Ge (Fd-3m) substitutionally doped with 1.4×10²¹ cm⁻³ Te (3.12 at.%), periodic array of neutral dopants, at the undoped r2SCAN lattice, no spin-orbit coupling, conduction band edge taken at L by TASK on r²SCAN geometries (remark: the same calculation in HSE06 missed its lab check; the band is ill-defined at some k-points; the mass is rough, as the band is strongly mixed; the sampled k-points may miss some valleys) -> electron optical effective mass 0.248 m0, unscreened plasma frequency 3.90 eV
CH3CHCH(ads) → CH3CCH(ads) + H(ads) on the Ni(111) surface by optB88-vdW//rev-vdW-DF2 (remark: not checked against measurements) -> ΔEr (each adsorbed species calculated separately) -0.54 eV